Simulation summary

HSE06 on r²SCAN geometries predicts that an O atom (neighbours Ga at 1.97 Å (which has 4 O), Zn at 1.97 Å (4 O), Zn at 2.10 Å (4 O), Zn at 2.11 Å (4 O); 3.89 Å from the defect) at an O vacancy (charge 0; the missing O was bonded to 3 Ga; nearest metals Ga at 1.6 Å, Ga at 1.7 Å, Zn at 3.4 Å, Zn at 3.4 Å and Ga at 3.5 Å) in a-Ga-Zn-O (cation ratio Ga:Zn = 2:1) (remark: such values missed their lab check; a learned potential made the glass; includes a lasting rearrangement of the glass; the sign means little, as η is near 1) has a C_Q (e²qQ/h) of ¹⁷O of 3.62 MHz and an electric field gradient asymmetry parameter of 0.97.
LAK with a full core hole on r²SCAN geometries predicts that an O atom (of a hydroxyl; neighbours In at 2.02 Å (which has 4 O), In at 2.12 Å (5 O); H at 0.996 Å; 1.0 Å from the defect) at interstitial H (charge +1; as a hydroxyl; nearest metals Zn at 2.4 Å, In at 2.5 Å, In at 2.7 Å, In at 2.7 Å and Zn at 3.6 Å) in reduced-density amorphous InGaZnO4 (ρ = 5.24 g cm⁻³) (remark: such values missed their lab check; a learned potential made the glass) has a change in oxygen K-edge X-ray absorption onset energy from that of the same atom without the defect of 2.00 eV and an O K-edge XAS spectral centroid relative to that of the same atom in the absence of the defect of 1.07 eV.
RPBE//rev-vdW-DF2 predicts that NH3* dissociation to NH2* + H* at the (100) surface of iridium has a transition-state energy relative to the adsorbed reactant of 1.21 eV and a transition-state energy relative to the gas-phase reactant of 0.35 eV.
r²SCAN + one-dimensional multiphonon theory with HSE06 coupling gives W on Hf's site next to interstitial H in HfZrO4 in Pc (net spin 1 μB at charge -2 and 0 μB at charge -3, in a metastable form at charge -2) (remark: such values missed their lab check badly, and real capture can be far faster) an electron capture cross section by direct multiphonon emission at 300 K for the defect in charge state -2 of 1.2e-18 cm².
r²SCAN+rVV10 gives an individual Zr adatom on the TiN(111) slab whose next-layer N sites are saturated with adsorbed NH (remark: this method missed its lab check on metal adatoms; an idealized termination; one such structure, met by chance) an adsorption energy relative to the gas-phase atom after incorporation into or restructuring of the surface of -6.727 eV.
DD-r²SCAN predicts that a pair made of a substitutional niobium impurity at the hafnium site and a substitutional strontium impurity at the hafnium site in m-HfO2 (in its lowest form at each charge) (remark: the pair may not be bound; the supercell may bias an open shell's anisotropy; not checked against measurements) has a dE_f/dε_∥ ((001) biaxial strain, tension positive, charge state -3, EF = E_VBM) of -387 meV/% and a dE_f/dε (uniaxial stress ∥ [100], tensile ε > 0, q = -3, EF = E_VBM) of -232 meV/%.
TASK predicts that a vacant O site near the boundary between a nitrided SiO2 film and the polar faces of the 4H polytype of SiC (5.4 Å into the amorphous SiO2 from interface 2, the C face, (000-1), of 4H-SiC against nitrided SiO2, at a site bonded to 2 Si) (remark: one site in one model; the carrier is trapped on other atoms nearby; its rebonding leaves an atom further out short of a bond; not converged with the cell's size; the same calculation in HSE06 missed its lab check) has a U_eff (q = +1) of 1.45 eV.
optB88-vdW on rev-vdW-DF2 geometries gives an ordered monolayer of the phosphonic acid C12H27O3P (R-PO(OH)2 → RPO3H* + H*, R = dodecyl, H* on a surface anion) on bare tetragonal SrTiO3(001), SrO-ended (4.95 molecules per nm², 3 per cell) (remark: this kind of calculation missed its lab check; such changes were mostly too negative) a WF shift vs. uncoated substrate (flat-band vacuum-level step) of 1.75 eV.
RPBE//rev-vdW-DF2 predicts that the reaction CH3OH* → CH3O* + H* on Rh(111) precovered with 1.9 (MeCp) per nm² (1.57 nm² cell) (remark: it binds differently on the clean surface; the clean surface's cell may differ in width) has a change in transition-state energy from the clean surface, with both energies relative to the gas of 0.08 eV.
HSE06-D3(BJ)//r²SCAN+rVV10 gives the reaction O-Zr(NEtMe)3* + H → O-Zr(NEtMe)2(NMeCHMe)* + H2 (hydrogen abstraction by a radical; following O-H* + Zr(NEtMe)4 → O-Zr(NEtMe)3* + HNEtMe; the grafted Zr is bonded to one O and one OH of the surface) on low-cristobalite SiO2(101) carrying 4.9 single (Q³) SiOH groups per 100 Å² (1.63 nm² cell) (remark: not checked against measurements; the saddle may be that of another motion) a transition-state energy above the adsorbed reactants of -0.05 eV, a TS energy relative to isolated reactants of 0.00 eV, an E(TS) − E(adsorbed products) of 0.68 eV and a maximum rise in energy from any state to a later one on the full reaction and desorption profile of 0.05 eV.
r²SCAN predicts that helium interstitial migration in sinoite (Si2N2O) (path: the lowest for long-range travel along one line, charge 0) (remark: not checked against measurements) has a minimum eigenvalue of ΔPij = Pij(saddle) − ⟨Pij(ground state)⟩, averaged over orientations, P being the elastic dipole tensor (positive for expansion) of -0.7 eV, a middle principal value of the elastic dipole difference between the transition state and the orientational average of the ground state, positive for expansion of 0.0 eV and a maximum eigenvalue of the elastic dipole difference P_saddle − ⟨Pgs⟩, with ⟨ ⟩ the average over orientations (positive = expansive) of 3.2 eV.
GGA-PBEsol predicts that wurtzite ZnO with 16.7% Na and 16.7% B on the cation sublattice (stress-free, one quasi-random Zn32Na8B8O48 cell, single domain) (remark: not checked against measurements) has an elastic tensor component C11 of 135 GPa, an elastic tensor component C12 of 73 GPa, an elastic tensor component C13 of 61 GPa, an elastic tensor component C33 of 133 GPa and an elastic tensor component C44 of 30 GPa.